Relaxed structures from a DFT study of Au on Ge's site at the 90° Shockley partial in Ge (Fd-3m)

They can include metastable forms and reference structures, such as a clean host or a free molecule. Learned potentials proposed many of the starting structures, and made any amorphous part.

The defect in the dipole's cell (AuGe575, charge -1), relaxed in r2SCAN:
576
Lattice="19.6782 -19.7375 0.0104 21.9969 19.7375 -0.0297 0 0 16.0607" pbc="T T T"
Ge 22.686 -13.559 0.005
Ge 24.966 -12.691 0.005
Ge 11 -10.295 0.011
Ge 18.013 -10.284 0.004
Ge 24.951 -10.248 0.006
Ge 20.34 -9.457 0.005
Ge 20.387 -6.993 0.009
Ge 27.287 -6.988 0.003
Ge 15.738 -6.165 0.001
Ge 22.716 -6.162 0.008
Ge 29.594 -6.2 0.024
Ge 8.613 -6.139 0.004
Ge 15.847 -3.695 0.005
Ge 22.84 -3.702 0.011
Ge 3.823 -2.871 0.008
Ge 18.224 -2.888 0.007
Ge 25.176 -2.866 0.006
Ge 18.538 -0.437 0.015
Ge 25.451 -0.412 0.005
Ge 1.107 0.414 0.005
Ge 20.874 0.41 0.004
Ge 21.154 2.863 0.011
Ge 28.14 2.868 0.027
Ge 14.355 3.011 0.019
Ge 16.661 3.748 0.008
Ge 23.496 3.703 0.017
Ge 16.722 6.183 0.007
Ge 23.607 6.165 0.008
Ge 32.971 6.936 -0.013
Ge 19.027 6.991 0.002
Ge 25.944 6.987 0.014
Ge 19.05 9.437 -0.002
Ge 12.158 9.452 -0.015
Ge 25.978 9.455 0
Ge 14.467 10.219 0.024
Ge 21.35 10.276 -0.009
Ge 28.31 10.276 0.008
Ge 21.315 12.733 -0.021
Ge 28.286 12.751 -0.011
Ge 16.732 13.458 -0.014
Ge 23.617 13.566 -0.021
Ge 29.66 -3.756 0.054
Ge 31.966 -3.013 0.092
Ge 3.478 -0.41 0.067
Ge 7.943 0.45 0.066
Ge 30.523 3.694 0.1
Ge 30.601 6.168 0.055
Ge 14.447 12.643 0.051
Ge 13.928 0.633 0.279
Ge 32.365 -0.636 0.639
Ge 11.605 0.644 1.306
Ge 34.717 -0.625 1.664
Ge 11.037 2.996 1.841
Ge 12.203 -6.083 1.94
Ge 12.241 -3.578 1.873
Ge 39.282 0.399 1.9
Ge 8.711 7.068 1.937
Ge 17.003 -16.869 1.987
Ge 19.305 -16.026 2.003
Ge 19.214 -13.567 2.006
Ge 26.118 -13.525 1.997
Ge 14.485 -12.807 2.007
Ge 21.521 -12.738 2.008
Ge 14.496 -10.307 2.003
Ge 21.5 -10.279 2.01
Ge 28.378 -10.247 1.985
Ge 16.837 -9.471 2.015
Ge 30.694 -9.5 2.005
Ge 9.834 -9.43 2.023
Ge 23.805 -9.44 2.014
Ge 30.693 -7.081 2.015
Ge 16.883 -6.99 2.021
Ge 23.844 -6.988 2.017
Ge 9.846 -6.921 2.008
Ge 19.231 -6.176 2.02
Ge 26.155 -6.167 2.011
Ge 5.031 -3.679 2.021
Ge 19.348 -3.709 2.027
Ge 26.255 -3.712 2.022
Ge 35.213 -3.011 1.972
Ge 21.701 -2.88 2.02
Ge 7.355 -2.822 2.036
Ge 14.69 -2.822 1.99
Ge 21.953 -0.422 2.027
Ge 28.754 -0.433 2.042
Ge 17.505 0.407 2.047
Ge 24.304 0.421 2.009
Ge 4.251 2.889 2.004
Ge 17.722 2.862 2.019
Ge 24.631 2.874 2.031
Ge 34.131 3.512 1.978
Ge 20.042 3.692 2.022
Ge 27.008 3.687 2.049
Ge 6.498 3.77 1.975
Ge 13.268 3.89 2
Ge 34.138 6.04 1.982
Ge 20.147 6.148 2.01
Ge 27.106 6.162 2.029
Ge 13.296 6.294 2.012
Ge 15.612 7.008 2.018
Ge 22.463 6.991 2.013
Ge 15.619 9.432 2.025
Ge 22.5 9.453 2.002
Ge 29.49 9.468 2.03
Ge 17.911 10.252 2.009
Ge 24.818 10.288 2.004
Ge 17.875 12.691 2.002
Ge 24.794 12.754 1.992
Ge 20.151 13.551 1.985
Ge 27.113 13.592 1.995
Ge 20.05 16.005 1.966
Ge 22.324 16.849 1.971
Ge 21.959 19.306 1.951
Ge 32.982 -6.292 2.082
Ge 32.962 -3.865 2.126
Ge 28.564 -2.904 2.053
Ge 15.185 -0.391 2.09
Ge 4.656 0.438 2.073
Ge 31.663 2.76 2.107
Ge 29.459 6.979 2.072
Ge 7.073 -0.352 2.189
Ge 31.055 0.341 2.433
Ge 11.745 -0.359 3.612
Ge 35.742 0.344 3.763
Ge 11.137 -2.766 3.909
Ge 38.156 -0.444 3.891
Ge 9.879 3.854 3.861
Ge 9.867 6.277 3.922
Ge 20.488 -16.853 4.01
Ge 22.771 -16.012 4.019
Ge 15.712 -13.592 4.008
Ge 22.678 -13.561 4.017
Ge 18.034 -12.757 4.014
Ge 24.968 -12.729 4.014
Ge 11.003 -10.304 4.023
Ge 18.019 -10.289 4.017
Ge 24.939 -10.284 4.017
Ge 20.343 -9.465 4.019
Ge 27.233 -9.465 4.001
Ge 13.333 -9.433 4.004
Ge 20.386 -7.002 4.023
Ge 27.243 -7.037 4.018
Ge 13.357 -6.926 3.983
Ge 29.553 -6.303 4.017
Ge 22.707 -6.169 4.025
Ge 15.722 -6.136 4.027
Ge 8.684 -6.047 4.027
Ge 29.577 -3.896 4.039
Ge 36.331 -3.772 4.006
Ge 15.803 -3.655 4.038
Ge 22.82 -3.711 4.029
Ge 8.672 -3.527 4.018
Ge 3.797 -2.878 4.015
Ge 18.202 -2.874 4.039
Ge 25.142 -2.884 4.03
Ge 3.447 -0.418 4.011
Ge 25.347 -0.425 4.037
Ge 1.108 0.421 3.968
Ge 27.656 0.387 4.032
Ge 35.461 2.814 3.955
Ge 14.291 2.9 3.985
Ge 21.158 2.863 4.034
Ge 7.611 3.018 4.011
Ge 16.61 3.684 4.022
Ge 23.498 3.705 4.036
Ge 37.785 3.675 3.966
Ge 16.705 6.131 4.017
Ge 23.613 6.172 4.023
Ge 32.987 6.922 4.005
Ge 19.011 6.961 4.017
Ge 25.95 7.003 4.028
Ge 12.158 7.065 4.016
Ge 19.045 9.41 4.007
Ge 12.155 9.483 4.023
Ge 25.995 9.48 4.013
Ge 14.472 10.229 4.03
Ge 21.341 10.265 4.007
Ge 28.328 10.33 4.022
Ge 21.31 12.724 3.992
Ge 28.332 12.819 4.004
Ge 16.722 13.517 4.002
Ge 23.607 13.559 3.993
Ge 23.503 16.017 3.978
Ge 18.898 16.844 3.97
Ge 18.505 -0.421 4.105
Ge 14.042 0.438 4.071
Ge 20.872 0.409 4.071
Ge 28.148 2.824 4.069
Ge 30.629 6.09 4.083
Ge 14.456 12.652 4.054
Ge 31.811 -3.009 4.155
Ge 30.594 3.579 4.155
Ge 8.041 0.63 4.292
Ge 31.227 -0.661 4.716
Ge 10.352 0.638 5.338
Ge 28.937 -0.639 5.823
Ge 34.9 -0.457 5.893
Ge 39.338 0.407 5.899
Ge 10.912 2.979 5.87
Ge 16.998 -16.868 6.011
Ge 19.301 -16.032 6.021
Ge 19.213 -13.571 6.027
Ge 26.114 -13.51 6.038
Ge 14.543 -12.747 6.019
Ge 21.519 -12.745 6.029
Ge 14.526 -10.267 6.009
Ge 21.493 -10.287 6.031
Ge 28.385 -10.258 6.005
Ge 16.861 -9.451 6.024
Ge 23.797 -9.458 6.026
Ge 30.687 -9.463 6.038
Ge 9.836 -9.439 6.033
Ge 16.901 -6.981 6.025
Ge 23.829 -7.009 6.034
Ge 30.688 -7.042 6.048
Ge 9.846 -6.933 6.029
Ge 19.246 -6.172 6.032
Ge 26.135 -6.202 6.029
Ge 12.198 -6.091 6.008
Ge 26.203 -3.765 6.043
Ge 5.01 -3.694 6.018
Ge 19.363 -3.711 6.037
Ge 12.229 -3.589 5.985
Ge 28.507 -3.023 6.034
Ge 21.714 -2.878 6.043
Ge 35.18 -2.929 5.996
Ge 7.316 -2.816 6.012
Ge 4.478 0.433 6.048
Ge 4.251 2.901 6.019
Ge 17.705 2.857 6.039
Ge 24.635 2.876 6.046
Ge 13.225 3.734 6.001
Ge 20.034 3.683 6.037
Ge 34.299 3.655 6.011
Ge 6.505 3.793 6.038
Ge 20.143 6.142 6.027
Ge 34.22 6.135 6.006
Ge 13.262 6.18 6.009
Ge 27.105 6.165 6.036
Ge 8.725 7.046 5.957
Ge 15.579 6.956 6.017
Ge 22.461 6.983 6.028
Ge 15.607 9.388 6.018
Ge 22.497 9.446 6.016
Ge 29.491 9.469 6.024
Ge 17.901 10.23 6.005
Ge 24.814 10.279 6.018
Ge 17.88 12.674 5.988
Ge 24.786 12.745 6.003
Ge 20.154 13.549 5.993
Ge 27.101 13.582 6.006
Ge 20.067 16.008 5.977
Ge 22.342 16.854 5.985
Ge 22.025 19.319 5.953
Ge 32.992 -6.283 6.065
Ge 32.966 -3.859 6.107
Ge 14.647 -2.821 6.072
Ge 6.788 -0.38 6.117
Ge 22.004 -0.425 6.067
Ge 17.336 0.414 6.118
Ge 24.339 0.421 6.073
Ge 31.975 2.795 6.137
Ge 27.003 3.694 6.054
Ge 29.456 6.982 6.054
Ge 14.905 -0.355 6.213
Ge 32.627 0.376 6.387
Ge 10.22 -0.39 7.618
Ge 10.854 -2.801 7.913
Ge 38.34 -0.445 7.941
Ge 36.04 0.367 7.874
Ge 9.88 3.839 7.912
Ge 20.482 -16.855 8.035
Ge 22.767 -16.018 8.037
Ge 15.724 -13.571 8.034
Ge 22.685 -13.559 8.037
Ge 18.044 -12.741 8.038
Ge 24.966 -12.692 8.038
Ge 11.008 -10.294 8.041
Ge 18.023 -10.272 8.039
Ge 24.95 -10.248 8.038
Ge 13.346 -9.454 8.02
Ge 20.348 -9.451 8.04
Ge 27.253 -9.428 8.014
Ge 13.385 -6.966 7.999
Ge 20.392 -6.987 8.046
Ge 27.286 -6.987 8.036
Ge 15.743 -6.161 8.035
Ge 22.72 -6.16 8.047
Ge 8.612 -6.138 8.034
Ge 36.354 -3.818 7.962
Ge 8.528 -3.662 8.022
Ge 15.852 -3.692 8.04
Ge 3.824 -2.866 8.04
Ge 18.231 -2.885 8.047
Ge 25.576 -0.425 8.012
Ge 28.013 0.348 7.955
Ge 1.109 0.416 8.04
Ge 28.219 2.823 8.013
Ge 35.507 2.806 8.02
Ge 7.66 2.919 8.021
Ge 21.158 2.861 8.049
Ge 16.657 3.749 8.039
Ge 37.807 3.697 8.01
Ge 30.642 6.106 8.036
Ge 16.719 6.183 8.035
Ge 23.607 6.162 8.039
Ge 9.858 6.262 7.967
Ge 32.994 6.938 8.013
Ge 12.157 7.035 8.011
Ge 19.025 6.99 8.028
Ge 25.945 6.983 8.042
Ge 19.051 9.435 8.018
Ge 12.158 9.457 8.02
Ge 25.978 9.453 8.028
Ge 14.478 10.198 8.02
Ge 21.349 10.278 8.019
Ge 28.308 10.28 8.032
Ge 14.469 12.613 8.026
Ge 21.316 12.735 8.006
Ge 28.285 12.755 8.016
Ge 16.738 13.482 7.983
Ge 23.617 13.571 8.01
Ge 23.521 16.03 8
Ge 18.913 16.826 7.978
Ge 29.595 -6.189 8.057
Ge 22.84 -3.697 8.056
Ge 29.648 -3.743 8.073
Ge 25.176 -2.869 8.057
Ge 3.478 -0.406 8.099
Ge 18.552 -0.435 8.064
Ge 20.897 0.407 8.064
Ge 7.936 0.451 8.094
Ge 14.351 3.01 8.05
Ge 30.622 3.607 8.075
Ge 23.5 3.698 8.053
Ge 31.968 -3.01 8.161
Ge 13.922 0.632 8.31
Ge 32.495 -0.645 8.639
Ge 11.599 0.644 9.335
Ge 34.797 -0.682 9.681
Ge 12.239 -3.578 9.904
Ge 11.034 2.996 9.871
Ge 17.013 -16.864 10.044
Ge 19.312 -16.02 10.047
Ge 19.221 -13.561 10.045
Ge 26.118 -13.524 10.03
Ge 14.494 -12.798 10.041
Ge 21.527 -12.731 10.044
Ge 14.503 -10.3 10.036
Ge 21.508 -10.272 10.045
Ge 28.379 -10.246 10.018
Ge 16.843 -9.465 10.049
Ge 30.687 -9.488 10.041
Ge 9.836 -9.431 10.049
Ge 23.814 -9.431 10.048
Ge 9.845 -6.922 10.037
Ge 26.175 -6.151 10.05
Ge 12.202 -6.083 9.97
Ge 35.252 -3.07 9.981
Ge 14.688 -2.821 10.022
Ge 24.441 0.405 10.048
Ge 39.344 0.408 9.985
Ge 4.251 2.89 10.038
Ge 24.669 2.866 10.046
Ge 34.146 3.523 10.017
Ge 27.051 3.657 10.039
Ge 6.497 3.771 10.008
Ge 13.265 3.891 10.03
Ge 34.153 6.046 10.015
Ge 27.123 6.139 10.035
Ge 20.145 6.153 10.04
Ge 13.294 6.295 10.041
Ge 15.608 7.014 10.043
Ge 22.462 6.993 10.041
Ge 8.709 7.069 9.97
Ge 15.616 9.437 10.044
Ge 22.498 9.455 10.031
Ge 29.498 9.451 10.034
Ge 17.911 10.25 10.023
Ge 24.817 10.287 10.031
Ge 17.878 12.687 10.005
Ge 24.792 12.753 10.022
Ge 20.154 13.545 10.013
Ge 27.111 13.591 10.025
Ge 20.057 15.997 9.993
Ge 22.33 16.847 10.005
Ge 21.999 19.308 10.013
Ge 30.697 -7.066 10.053
Ge 16.89 -6.984 10.055
Ge 23.862 -6.977 10.053
Ge 33.02 -6.392 10.06
Ge 19.239 -6.17 10.056
Ge 33.035 -4.008 10.094
Ge 5.028 -3.68 10.054
Ge 19.36 -3.703 10.067
Ge 26.297 -3.695 10.063
Ge 21.718 -2.873 10.066
Ge 28.616 -2.883 10.1
Ge 7.353 -2.823 10.067
Ge 15.181 -0.39 10.12
Ge 22.039 -0.421 10.067
Ge 28.959 -0.434 10.087
Ge 4.654 0.439 10.108
Ge 17.498 0.414 10.081
Ge 31.707 2.736 10.121
Ge 17.719 2.869 10.052
Ge 20.04 3.697 10.052
Ge 29.477 6.956 10.051
Ge 7.071 -0.353 10.22
Ge 31.282 0.305 10.504
Ge 11.74 -0.359 11.64
Ge 35.703 0.285 11.815
Ge 11.134 -2.767 11.939
Ge 38.147 -0.464 11.93
Ge 9.879 3.852 11.891
Ge 15.7 -13.607 12.045
Ge 18.025 -12.762 12.05
Ge 24.978 -12.712 12.048
Ge 24.96 -10.261 12.05
Ge 13.332 -9.431 12.034
Ge 27.256 -9.428 12.035
Ge 13.356 -6.925 12.014
Ge 36.361 -3.843 12.014
Ge 8.67 -3.53 12.048
Ge 1.127 0.424 12.025
Ge 35.418 2.763 12.004
Ge 14.29 2.902 12.014
Ge 7.612 3.016 12.042
Ge 23.515 3.701 12.048
Ge 37.748 3.656 12.012
Ge 23.619 6.168 12.044
Ge 9.867 6.274 11.952
Ge 32.983 6.929 12.027
Ge 19.008 6.97 12.046
Ge 25.961 6.991 12.039
Ge 12.156 7.064 12.046
Ge 19.038 9.42 12.035
Ge 25.997 9.47 12.033
Ge 21.339 10.264 12.038
Ge 28.334 10.311 12.038
Ge 21.305 12.721 12.025
Ge 28.334 12.805 12.028
Ge 16.734 13.467 12.02
Ge 23.604 13.555 12.026
Ge 23.498 16.012 12.015
Ge 18.904 16.826 11.998
Ge 20.497 -16.849 12.05
Ge 22.778 -16.004 12.056
Ge 22.688 -13.55 12.051
Ge 11.004 -10.3 12.052
Ge 18.019 -10.292 12.051
Ge 20.346 -9.461 12.052
Ge 20.399 -6.997 12.056
Ge 27.299 -6.986 12.051
Ge 22.726 -6.155 12.059
Ge 29.606 -6.192 12.058
Ge 8.682 -6.051 12.056
Ge 15.721 -6.135 12.058
Ge 29.759 -3.752 12.068
Ge 15.802 -3.653 12.068
Ge 22.858 -3.697 12.068
Ge 32.065 -2.983 12.056
Ge 3.794 -2.882 12.051
Ge 18.201 -2.87 12.068
Ge 25.195 -2.859 12.071
Ge 3.458 -0.421 12.057
Ge 18.515 -0.417 12.125
Ge 25.522 -0.411 12.101
Ge 14.036 0.44 12.098
Ge 20.889 0.411 12.08
Ge 27.903 0.401 12.123
Ge 21.169 2.867 12.055
Ge 28.175 2.859 12.088
Ge 30.574 3.646 12.122
Ge 16.605 3.697 12.053
Ge 16.698 6.148 12.051
Ge 30.623 6.128 12.085
Ge 12.154 9.481 12.052
Ge 14.475 10.214 12.063
Ge 14.459 12.628 12.085
Ge 8.042 0.628 12.325
Au 32.523 -0.566 12.5
Ge 10.353 0.638 13.37
Ge 34.675 -0.699 13.819
Ge 39.308 0.391 13.936
Ge 10.914 2.979 13.9
Ge 16.988 -16.879 14.039
Ge 14.499 -12.785 14.048
Ge 14.505 -10.293 14.039
Ge 28.386 -10.261 14.033
Ge 12.195 -6.092 14.037
Ge 5.011 -3.703 14.048
Ge 12.227 -3.589 14.014
Ge 35.239 -3.068 14.029
Ge 7.315 -2.82 14.044
Ge 34.174 3.574 14.039
Ge 13.227 3.734 14.031
Ge 34.161 6.081 14.034
Ge 13.263 6.179 14.038
Ge 8.726 7.044 13.987
Ge 22.498 9.444 14.044
Ge 17.899 10.226 14.046
Ge 24.818 10.271 14.043
Ge 17.873 12.666 14.033
Ge 24.787 12.737 14.032
Ge 20.147 13.543 14.031
Ge 27.104 13.57 14.034
Ge 20.053 16 14.016
Ge 22.33 16.848 14.022
Ge 22.008 19.312 13.993
Ge 19.295 -16.034 14.053
Ge 19.213 -13.57 14.057
Ge 26.116 -13.51 14.068
Ge 21.522 -12.736 14.059
Ge 21.506 -10.273 14.061
Ge 16.845 -9.468 14.053
Ge 30.682 -9.466 14.065
Ge 9.833 -9.439 14.061
Ge 23.816 -9.431 14.056
Ge 16.893 -6.993 14.053
Ge 23.868 -6.973 14.063
Ge 30.69 -7.046 14.073
Ge 9.844 -6.934 14.059
Ge 32.996 -6.325 14.116
Ge 19.24 -6.177 14.058
Ge 26.187 -6.138 14.058
Ge 32.993 -3.92 14.102
Ge 19.362 -3.714 14.061
Ge 26.327 -3.679 14.069
Ge 21.714 -2.877 14.064
Ge 28.674 -2.879 14.075
Ge 14.643 -2.82 14.1
Ge 22.009 -0.423 14.074
Ge 29.121 -0.435 14.135
Ge 4.489 0.433 14.086
Ge 17.331 0.418 14.134
Ge 24.346 0.426 14.066
Ge 4.258 2.901 14.051
Ge 17.707 2.862 14.063
Ge 24.634 2.882 14.069
Ge 20.038 3.688 14.059
Ge 26.998 3.707 14.074
Ge 6.509 3.793 14.069
Ge 20.143 6.149 14.054
Ge 27.1 6.174 14.063
Ge 15.575 6.969 14.06
Ge 22.465 6.982 14.052
Ge 29.452 6.986 14.081
Ge 15.598 9.405 14.071
Ge 29.488 9.469 14.055
Ge 6.795 -0.383 14.153
Ge 14.901 -0.353 14.237
Ge 31.744 2.886 14.189
Ge 31.577 0.456 14.523
Ge 10.225 -0.391 15.65
Ge 35.824 0.319 15.785
Ge 10.855 -2.802 15.944
Ge 38.198 -0.458 15.925
Ge 9.883 3.839 15.942
Ge 13.339 -9.459 16.049
Ge 27.252 -9.43 16.041
Ge 13.382 -6.969 16.028
Ge 36.343 -3.855 16.043
Ge 27.817 0.41 16.039
Ge 35.444 2.777 16.015
Ge 37.764 3.67 16.023
Ge 9.86 6.26 15.996
Ge 12.16 7.031 16.04
Ge 23.518 16.026 16.03
Ge 18.887 16.824 16.016
Ge 20.485 -16.857 16.059
Ge 22.769 -16.018 16.064
Ge 15.7 -13.594 16.057
Ge 18.025 -12.755 16.063
Ge 8.53 -3.664 16.052
Ge 7.664 2.918 16.052
